DFT (r2SCAN) predicts that Cr migration by the vacancy mechanism in MoSi2 in I4/mmm (on Mo's site, paired with a vacancy of Mo, rich limits set by the pure elements or spontaneous vacancies, ignoring other compounds) (remark: this method missed its lab check; may not be converged with the cell's size; an upper bound; diffusion in real samples may be far faster) has a Mo-rich activation energy for diffusion via equilibrium vacancies of 10.34 eV and a Si-rich activation energy for diffusion via equilibrium vacancies of 8.92 eV.

PBEsol ΔSCF on r2SCAN geometries predicts that the vacancy–Nb complex (V_S–Nb_Mo) in molybdenite (molybdenum(IV) sulfide) in P6_3/mmc (2H polytype, at the measured lattice, charge -1, atom: Nb with 5 S at 2.41 to 2.43 Å and 2 Mo at 3.09 Å, part of the defect) (remark: such values missed their lab check, which had only other elements) has a Nb 3d core-level binding energy shift relative to substitutional Nb on the Mo site in charge state -1 of 0.03 eV.

RPBE//rev-vdW-DF2 gives the reaction Mo((CH3)3CN)2(N(CH3)2)2* → Mo(CH3C(CH2)(CH3)N)((CH3)3CN)(N(CH3)2)2* + H* on Mo(110) precovered with 5.7 CH3 per nm² (in-plane cell area 1.75 nm²) (remark: getting through the layer probably has a higher barrier; it binds differently on the clean surface) a TS energy shift, covered minus clean surface, gas-referenced of 4.93 eV.

ωB97X-D3(BJ) predicts that the pre-abstraction complex for Al(C2H5)3 + NH2 → Al(CH3CH)(C2H5)2 + NH3 (gas phase) (doublet state) has a S − S(separated reactants) at 298 K and 1 bar of -130.7 J/(mol K), a r_Al–N (extra reactant–reactant bond) of 1.79 angstrom, an Al-N MBO (additional reactant–reactant bond) of 1.16, a net Hirshfeld charge on the first reactant moiety of 0.21 e and an excess of spin-up over spin-down electrons on the first reactant's atoms of 0.96.

r2SCAN on HSE06 geometries gives Hf on Al's site next to interstitial H in alpha-Al2O3 in R-3c (charge -1, spin 1/2, about C1 symmetry, nucleus: Hf with 1 H at 1.76 Å and 6 O at 2.07 to 2.21 Å, part of the defect and with the most spin) a spin-up minus spin-down electron count in the atom's Voronoi cell of 0.574 electrons.

RPBE on r2SCAN geometries gives Ni diffusion via vacancies in zirconium disilicide in Cmcm (Si-site substitution with a V_Si partner, c < a < b setting) (remark: not checked against measurements) a vacancy–solute binding energy, positive for attraction of -0.29 eV.

PBEsol on HSE06 geometries predicts that the Ge–Fe complex (Ge_Ga–Fe_Ga) in β-gallia in C2/m (charge +1, spin 5/2, on the Ga site with 4 O at a mean 1.84 Å and the Ga site with 6 O at a mean 2.00 Å, about C1 symmetry, nucleus: O with 3 Ga at 1.85 to 2.09 Å and 1 Fe at 2.10 Å, 2.1 Å from the atom with the most spin) has an isotropic ¹⁷O HFCC of -10.0 MHz, an A_dip(¹⁷O) (A∥ = A_iso + 2A_dip) of -2.67 MHz, a ¹⁷O CQ of -2.71 MHz and a spin-up minus spin-down electron count in the atom's Voronoi cell of 0.090 electrons.

PBEsol on HSE06 geometries predicts that In-site Co (Co_In) in bixbyite indium sesquioxide in Ia-3 (charge -1, spin 3/2, on the In site with 6 O at a mean 2.19 Å, about C2 symmetry, nucleus: Co with 6 O at 2.09 to 2.24 Å, part of the defect and with the most spin) has a spin-up minus spin-down electron count in the atom's Voronoi cell of 2.667 electrons.

DFT-PBEsol gives wurtzite-type SrO supercell (16 f.u.) with 4 Be substituting for Sr (one quasi-random structure, cell and atomic positions fully optimized) (remark: not checked against measurements; the wurtzite cell is probably only metastable; the wurtzite cell's phonons weren't tested) an energy relative to the rock-salt phase of 66.5 meV per formula unit.

r2SCAN on r2SCAN+rVV10 geometries gives a freestanding anatase-phase (I41/amd) TiO2 nanosheet with (101) faces and 6 cation layers (2×1 cell, bare faces, 2 samarium in place of titanium and 1 oxygen vacancy per 39 Å² cell, dopants in the first cation layer from the surface) (remark: not checked against measurements) a solution energy (taking up bixbyite Sm2O3 and giving off rutile TiO2) of 0.563 eV per Sm and a doping-induced shift of the dopant-side vacuum level relative to the far-side vacuum level of -1.55 eV.

a mean-field microkinetic model on rev-vdW-DF2 (worse than guessing on published processes) gives thermal ALD of CuAl2 on Al/Cu-terminated θ-CuAl2(101) from [Cu(Me-amd)]2, then Al(CH3CH(CH2)CH3)3 (doses: 10 Pa for 2 s then 100 Pa for 10 s, with 5 s purges, Me-amd: N,N'-dimethylacetamidinate) (remark: this model missed its lab check; growth from the precursor alone may be false; the precursor already loosens a ligand as it lands; the model has no sink for the precursor's carbon, so any that stays limits growth; saturation is unsure, as dense layers rebuild the surface; unlimited, CVD-like growth from an endless supply of gas, off the film's composition, with solid C favoured; the amount may depend on the film's assumed reach; the co-reactant alone keeps depositing its own metal) a net areal density of Al atoms added per cycle at 400 °C of 2.9e+06 atoms/nm² and a net areal density of Cu atoms added per cycle at 400 °C of 89 atoms/nm².

harmonic transition-state theory on optB88-vdW//rev-vdW-DF2 gives the reaction Rh(acac)(cod)* + O* → Rh(cyclo[CH2CH2CHCHCH2CHCHCH])(acac)* + OH* on Rh(211) (acac: acetylacetonate, cod: 1,5-cyclooctadiene) (remark: the same calculation in rev-vdW-DF2 missed its lab check on barriers; an adsorbate's ring lies on the surface, and has nearly left its metal; the barrier may be far too high, as the path may not begin at the reactant's lowest pose) a log10 of the reverse rate constant in s⁻¹ at 300 °C, per site at unit coverages of -8.3.

G0W0@ωB97X-D3(BJ)//ωB97X-D3(BJ) gives gaseous Ru(CO)2(tBu-dad) (name: dicarbonyl(1,4-di-tert-butyl-1,4-diazabutadiene)ruthenium) (remark: not checked against measurements; a ground state's spin is unsure) an IE of occupied level 31, numbered from the top with degenerate levels merged of 19.0 eV, an IE of occupied level 32, numbered from the top with degenerate levels merged of 21.6 eV, an IE of occupied level 33, numbered from the top with degenerate levels merged of 22.4 eV, an IE of occupied level 34, numbered from the top with degenerate levels merged of 24.4 eV, an IE of occupied level 35, numbered from the top with degenerate levels merged of 25.3 eV and an IE of occupied level 36, numbered from the top with degenerate levels merged of 27.5 eV.

LAK on r2SCAN geometries gives an O atom (bonded to 1 In and 3 Zn; 3.25 Å from the defect) at an O vacancy (charge 0; the missing O was bonded to 2 In and 2 Zn; nearest metals In at 1.5 Å, Zn at 1.9 Å, Zn at 2.4 Å, In at 2.5 Å and Zn at 2.9 Å) in amorphous indium zinc oxide with an atomic In:Zn ratio of 1:2 (remark: such values missed their lab check; a learned potential made the glass; includes a lasting rearrangement of the glass) a C_Q (e²qQ/h) of ¹⁷O of 2.97 MHz.

TASK gives interstitial hydrogen close to the interface between Al2SiO5 and GaN(0001) (2.5 Å into the amorphous Al2SiO5 from interface 1, the Ga face, (0001), of GaN against Al2SiO5, bonded to 1 O at charge +1, bonded to 1 Al + 1 Si at charge -1) (remark: one site in one model; shallow levels aren't counted; includes a wider rearrangement of the stack) a preferred charge state in the p-type limit (Fermi level at the GaN VBM) of 1 e and a lowest-energy charge state with the Fermi level at the GaN CBM of -1 e.

DD-PBE0 on HSE06 geometries gives the Na–N complex (Na_i–N_O) in alpha-quartz silicon dioxide (charge -1, spin 1/2, about C1 symmetry, nucleus: Na with 3 O at 2.25 to 2.27 Å and 1 N at 2.28 Å, part of the defect, 2.8 Å from the atom with the most spin) (remark: this charge is never the stable one) a ²³Na nuclear quadrupole coupling constant of -4.68 MHz and a spin-up minus spin-down electron count in the atom's Voronoi cell of 0.128 electrons.

r2SCAN+rVV10 gives the band of the umbrella of CH3 bonded to Si (2 modes per cell) at the reacting site after the step SiMe3* → SiMe2* + Me* (earlier: SiMe3(NMe2) dissociates at its bond to NMe2) on bare Ir(111) surface (in-plane cell area of 1.0 nm²) (remark: such values missed their lab check in r2SCAN+rVV10; the product may have lower forms) a position of the band's lowest-lying mode in the harmonic approximation of 1234 cm^-1 and a harmonic frequency ω of the band's highest-frequency mode of 1246 cm^-1.

DD-r2SCAN gives the F–Al complex (F_O–Al_Sc) in cubic scandium(III) oxide (most favourable atomic arrangement for each defect charge) (remark: the supercell may bias an open shell's anisotropy; not checked against measurements) a lowest principal value of the force dipole tensor at defect charge q = 0 (positive when it dilates the crystal) of -9.1 eV, an intermediate principal elastic dipole component, charge 0 (sign convention: positive = expansive) of -6.1 eV and a largest eigenvalue of the defect force-dipole tensor at charge 0 (positive when the defect expands the lattice) of -5.5 eV.

r2SCAN on r2SCAN+rVV10 geometries gives a surface Ni atom (bonded to 4 Si, and to Zr of the adsorbate; 0.1 Å below the adsorbate-free surface's top heavy atom) beside intact adsorbed Zr(NEtMe)4 on pristine NiSi(010) in the Pnma setting with b as the smallest lattice parameter (coverage 0.44 × 10¹⁴ cm⁻²) (remark: the thin slab distorts; the surface is metastable, as it has a lower form; partly dissociated, with a bond stretched by over 18%) a Bader charge on Ni in the ground state of -0.69 e and a Q_Bader of Ni (final state, incl. core-hole charge) of -0.28 e.

DFT (LDA) predicts that the 16-formula-unit cell of α-PbO2-phase TiO2 containing 2 Sc and 1 Mo in place of Ti atoms (most stable of the configurations tested, unstressed) (remark: the same calculation in r2SCAN+rVV10 missed its lab check; the rutile cell can't hold a distortion that may lower it; these methods wrongly put other TiO2 phases below rutile; the α-PbO2-type cell's phonons weren't tested) has a total energy with respect to the rutile phase of -36.1 meV per formula unit.

harmonic transition-state theory on rev-vdW-DF2 gives the reaction SiH3N(CH3)2* → SiH2N(CH3)2* + H* on Si-terminated IrSi(011) (axes b < a < c) precovered with 2.5 CH2CHCH2 per nm² (in-plane cell area 1.57 nm²) (remark: this method missed its lab check on clean surfaces' barriers; the layer rearranges into a higher form than its reference, and a lower one may exist; any barrier to entering the layer is left out; may be too fast, as any rise to the separated fragments isn't counted) a log10 of the reactive uptake coefficient at 300 °C, excluding site blocking by the layer of -4.3.

HSE06 on r2SCAN geometries gives an O atom (bonded to 1 In and 2 Ga; 2.68 Å from the defect) at an O vacancy (charge +2; the missing O was bonded to 2 In and 1 Ga; nearest metals In at 2.1 Å, In at 2.4 Å, Ga at 2.8 Å, Ga at 3.1 Å and Zn at 3.3 Å) in a-InGaZnO (In:Ga:Zn = 2:3:1) (remark: such values missed their lab check; a learned potential made the glass; includes a lasting rearrangement of the glass) a C_Q (e²qQ/h) of ¹⁷O of 6.77 MHz.

rev-vdW-DF2 predicts that CH3NCH2 adsorbed on Si-terminated Mo3Si(110) precovered with 17.7 Si per nm² (1.35 nm² cell) (remark: the search may have missed a lower arrangement of the layer) has a net atoms-in-molecules (AIM) charge of the adsorbate of -1.33 e, a work function shift upon adsorption of -0.34 eV and a maximum harmonic vibrational wavenumber of the adsorbate of 3001 cm^-1.

PBEsol on r2SCAN geometries gives Ir migration by the interstitial mechanism in TaN in P-62m (remark: not checked against measurements) a migration barrier Em (∥ [001]) of 2.82 eV and an upper limit on the migration energy for diffusion in all three dimensions of 3.78 eV.